Calculated properties

crystal & system & theory & remark & result \\
\hline
bare Ru(0001) surface & reaction AlMe2(OiPr) → AlMe(OiPr)* + Me* (AlMe2(OiPr) = isopropoxodimethylaluminium) at a full inhibitor layer of bis(dimethylamino)dimethylsilane (bound by SiMe2(NMe2)2 → SiC6H17N2* + ½ H2; 1.9 per nm²), supercell area 1.57 nm², p_gas = 10 Pa & transition-state theory on optB88-vdW//r²SCAN+rVV10 & not checked against measurements; from a constrained structure, not a true saddle; the inhibitors move aside, over an unknown barrier; the product can fall back, so it assumes a further step that takes 1 s; the top may be a constrained point on the way into the layer; with estimated vibrations & log10 of the site-normalised net rate (s⁻¹) at 150 °C, parallel reactions not considered -4.3; log10 of the site-normalised net rate (s⁻¹) at 250 °C, parallel reactions not considered -6.3; log10 of the site-normalised net rate (s⁻¹) at 350 °C, parallel reactions not considered -7.8 \\
amorphous WO3 with an OH density of 4.1 nm⁻², as a model of native W oxide & reaction O-H* + Ru(EtCp)2 → O-Ru(EtCp)* + EtCpH (Ru(EtCp)2 = bis(ethylcyclopentadienyl)ruthenium) at a full inhibitor layer of butylphosphonic acid (bound by BuPO3H2 + OH* → PC4H10O3* + H2O; 1.4 per nm²), less one molecule per cell,, supercell area 1.46 nm², p_gas = 10 Pa & transition-state theory on r²SCAN+rVV10 & not checked against measurements; from a constrained structure, not a true saddle; one patch of a glass that a learned potential made; the separated products may be too high; with estimated vibrations & log10 of the site-normalised net rate (s⁻¹) at 150 °C, parallel reactions not considered -2.8; log10 of the site-normalised net rate (s⁻¹) at 250 °C, parallel reactions not considered -0.7; log10 of the site-normalised net rate (s⁻¹) at 350 °C, parallel reactions not considered -0.2 \\
amorphous HfO2 with 6.7 OH per nm² & reaction OH* + toluidine → C7H8N* + H2O (toluidine = p-toluidine), 1.19 nm² cell, gas at 10 Pa & transition-state theory on rev-vdW-DF2//r²SCAN+rVV10 & this method missed its lab check on sticking probabilities; one patch of a glass that a learned potential made; with estimated vibrations & log10 of the site-normalised net rate (s⁻¹) at 150 °C, parallel reactions not considered -5.3; log10 of the site-normalised net rate (s⁻¹) at 250 °C, parallel reactions not considered -3.8; log10 of the site-normalised net rate (s⁻¹) at 350 °C, parallel reactions not considered -2.9; log10 of the site-normalised net rate (s⁻¹) at 450 °C, parallel reactions not considered -2.3 \\
a-SiO2 slab with 4.1 surface OH per nm² & reaction O-H* + RuCpEt(CO)2 → O-RuEt(CO)2* + CpH (RuCpEt(CO)2 = dicarbonyl(cyclopentadienyl)(ethyl)ruthenium), supercell area 1.45 nm², p_gas = 10 Pa & transition-state theory on HSE06-D3(BJ)//r²SCAN+rVV10 & r2SCAN+rVV10 missed its lab check on sticking probabilities; one patch of a glass that a learned potential made; the adsorbed and transition states count from slightly different forms of the surface; the reference surface relaxed to a lower form; the slab has a lower form; with estimated vibrations & log10 of the site-normalised net rate (s⁻¹) at 150 °C, parallel reactions not considered -10.1; log10 of the site-normalised net rate (s⁻¹) at 250 °C, parallel reactions not considered -7.9; log10 of the site-normalised net rate (s⁻¹) at 350 °C, parallel reactions not considered -6.4; log10 of the site-normalised net rate (s⁻¹) at 450 °C, parallel reactions not considered -5.4 \\
a-Al2O3 slab with 7.2 surface OH per nm² & reaction O-H* + Si3H8 → O-SiH2(SiH3)* + SiH4, supercell area 1.11 nm², p_gas = 10 Pa & transition-state theory on HSE06-D3(BJ)//r²SCAN+rVV10 & r2SCAN+rVV10 missed its lab check on sticking probabilities; a higher saddle may lie on the way; includes a surface proton's move; one patch of a glass that a learned potential made; other bonds change too; the slab has a lower form; with estimated vibrations & log10 of the site-normalised net rate (s⁻¹) at 150 °C, parallel reactions not considered -2.2; log10 of the site-normalised net rate (s⁻¹) at 250 °C, parallel reactions not considered -2.0; log10 of the site-normalised net rate (s⁻¹) at 350 °C, parallel reactions not considered -1.9; log10 of the site-normalised net rate (s⁻¹) at 450 °C, parallel reactions not considered -1.9 \\
bare Cu(111) & reaction MoCl5 → MoCl4* + Cl* at a full inhibitor layer of 3-hexyne (bound by hexyne → C6H9* + ½ H2; 2.7 per nm²), less one molecule per cell,, 1.48 nm² cell, gas at 10 Pa & transition-state theory on r²SCAN+rVV10 & not checked against measurements; an unconfirmed saddle; the inhibitors move aside, over an unknown barrier; the product can fall back, so it assumes a further step that takes 1 s; with estimated vibrations & log10 of the site-normalised net rate (s⁻¹) at 250 °C, parallel reactions not considered -1.5; log10 of the site-normalised net rate (s⁻¹) at 400 °C, parallel reactions not considered -1.1; log10 of the site-normalised net rate (s⁻¹) at 550 °C, parallel reactions not considered -0.8 \\
pristine TiN(100) & reaction Ru(dmbd)(CO)3 → Ru(dmbd)(CO)2* + CO* (Ru(dmbd)(CO)3 = tricarbonyl(2,3-dimethylbutadiene)ruthenium) at a full inhibitor layer of acetylacetone (enol) (bound by Hacac → C5H7O2* + ½ H2; 3.4 per nm²), supercell area 1.78 nm², p_gas = 10 Pa & transition-state theory on rev-vdW-DF2//r²SCAN+rVV10 & not checked against measurements; from a constrained structure, not a true saddle; its electronic state is in doubt; the final products' energy is unknown; with estimated vibrations & log10 of the site-normalised net rate (s⁻¹) at 150 °C, parallel reactions not considered -46.2; log10 of the site-normalised net rate (s⁻¹) at 250 °C, parallel reactions not considered -37.9; log10 of the site-normalised net rate (s⁻¹) at 350 °C, parallel reactions not considered -32.2 \\
amorphous Si3N4, surface groups: 4.3 NH2/nm² + 4.3 NH/nm² & reaction N-H* + HBpin → N-B(pin)* + H2 (HBpin = pinacolborane), supercell area 1.16 nm², p_gas = 10 Pa & transition-state theory on rev-vdW-DF2//r²SCAN+rVV10 & this method missed its lab check on sticking probabilities; its edge-sharing tetrahedra may be unusually reactive; one patch of a glass that a learned potential made; the slab has a lower form & log10 of the site-normalised net rate (s⁻¹) at 150 °C, parallel reactions not considered -3.2; log10 of the site-normalised net rate (s⁻¹) at 250 °C, parallel reactions not considered -3.0; log10 of the site-normalised net rate (s⁻¹) at 350 °C, parallel reactions not considered -2.8; log10 of the site-normalised net rate (s⁻¹) at 450 °C, parallel reactions not considered -2.6 \\
(3 NH2 + 1 NH3) per 4 top Al atoms on AlN(0001) & reaction N-H* + Ru(C6H6)(chd) → N-Ru(chd)(C6H6·H)* (Ru(C6H6)(chd) = (benzene)(1,3-cyclohexadiene)ruthenium), supercell area 1.00 nm², p_gas = 10 Pa & transition-state theory on rev-vdW-DF2//r²SCAN+rVV10 & this method missed its lab check on sticking probabilities; a higher saddle may lie on the way; a lower path may exist; the polar slab has an unscreened field; the product can fall back, so it assumes a further step that takes 1 s; with estimated vibrations & log10 of the site-normalised net rate (s⁻¹) at 150 °C, parallel reactions not considered -40.9; log10 of the site-normalised net rate (s⁻¹) at 250 °C, parallel reactions not considered -36.0; log10 of the site-normalised net rate (s⁻¹) at 350 °C, parallel reactions not considered -32.6; log10 of the site-normalised net rate (s⁻¹) at 450 °C, parallel reactions not considered -30.2 \\
bare Pt(111) surface & reaction MoCl5 → MoCl4* + Cl* at a full inhibitor layer of 3-hexyne (bound by hexyne → C6H9* + ½ H2; 3.0 per nm²), less one molecule per cell,, supercell area 1.67 nm², p_gas = 10 Pa & transition-state theory on rev-vdW-DF2//r²SCAN+rVV10 & not checked against measurements; an unconfirmed saddle; the product can fall back, so it assumes a further step that takes 1 s; with estimated vibrations & log10 of the site-normalised net rate (s⁻¹) at 250 °C, parallel reactions not considered -3.5; log10 of the site-normalised net rate (s⁻¹) at 400 °C, parallel reactions not considered -5.6; log10 of the site-normalised net rate (s⁻¹) at 550 °C, parallel reactions not considered -7.0 \\
bare W(110) & reaction [C2H5O]* + Mo(PhEt)2 → [C2H5O]Mo(PhEt)* + PhEt (Mo(PhEt)2 = bis(ethylbenzene)molybdenum) at a full inhibitor layer of ethanol (bound by EtOH → C2H5O* + ½ H2; 6.7 per nm²), 1.48 nm² cell, gas at 10 Pa & transition-state theory on rev-vdW-DF2//r²SCAN+rVV10 & not checked against measurements; from a constrained structure, not a true saddle; its electronic state is in doubt; the final products' energy is unknown; with estimated vibrations & log10 of the site-normalised net rate (s⁻¹) at 150 °C, parallel reactions not considered -64.2; log10 of the site-normalised net rate (s⁻¹) at 250 °C, parallel reactions not considered -52.5; log10 of the site-normalised net rate (s⁻¹) at 350 °C, parallel reactions not considered -44.5 \\
bare Mo(110) surface & reaction Si(nBu)(OH)3 → C4H11O3Si* + H* (by O-H scission; Si(nBu)(OH)3 = butyltrihydroxysilane), supercell area 1.12 nm², p_gas = 10 Pa & transition-state theory on rev-vdW-DF2//r²SCAN+rVV10 & this method missed its lab check on sticking probabilities; with estimated vibrations & log10 of the site-normalised net rate (s⁻¹) at 150 °C, parallel reactions not considered 4.3; log10 of the site-normalised net rate (s⁻¹) at 250 °C, parallel reactions not considered 4.3; log10 of the site-normalised net rate (s⁻¹) at 350 °C, parallel reactions not considered 4.3; log10 of the site-normalised net rate (s⁻¹) at 450 °C, parallel reactions not considered 4.2 \\
Cu2O(100) with 5.6 bridging OH per nm² (a model of copper's native oxide) & reaction TiCl4 → TiCl3* + Cl* (with one of the surface's OH pulled off it and onto the Ti, so that the unit has no bond to the surface), 1.43 nm² cell, gas at 10 Pa & transition-state theory on r²SCAN+rVV10 & this method missed its lab check on sticking probabilities; a product has no bond to the surface, and might desorb; includes a rearrangement of the surface; the product can fall back, so it assumes a further step that takes 1 s & log10 of the site-normalised net rate (s⁻¹) at 150 °C, parallel reactions not considered 4.1; log10 of the site-normalised net rate (s⁻¹) at 250 °C, parallel reactions not considered 3.3; log10 of the site-normalised net rate (s⁻¹) at 350 °C, parallel reactions not considered 1.0; log10 of the site-normalised net rate (s⁻¹) at 450 °C, parallel reactions not considered -0.8 \\
4H-SiC(0001) surface with one OH group bonded to each topmost Si & reaction Mo(CO)6 → Mo(CO)5* + CO, supercell area 0.98 nm², p_gas = 10 Pa & transition-state theory on rev-vdW-DF2//r²SCAN+rVV10 & this method missed its lab check on sticking probabilities; on the hexagonally stacked one of this polytype's two terraces & log10 of the site-normalised net rate (s⁻¹) at 150 °C, parallel reactions not considered -14.7; log10 of the site-normalised net rate (s⁻¹) at 250 °C, parallel reactions not considered -11.8; log10 of the site-normalised net rate (s⁻¹) at 350 °C, parallel reactions not considered -9.8; log10 of the site-normalised net rate (s⁻¹) at 450 °C, parallel reactions not considered -8.3 \\
Si0.5Ge0.5(100)-(2×1), with one H on each dimer atom & reaction Ge-H* + PH3 → Ge-PH2* + H2, 1.22 nm² cell, gas at 10 Pa & transition-state theory on ωB97M-V//r²SCAN+rVV10 & r2SCAN+rVV10 missed its lab check on sticking probabilities; one random arrangement of the alloy; with estimated vibrations & log10 of the site-normalised net rate (s⁻¹) at 150 °C, parallel reactions not considered -26.2; log10 of the site-normalised net rate (s⁻¹) at 250 °C, parallel reactions not considered -21.0; log10 of the site-normalised net rate (s⁻¹) at 350 °C, parallel reactions not considered -17.4; log10 of the site-normalised net rate (s⁻¹) at 450 °C, parallel reactions not considered -14.8 \\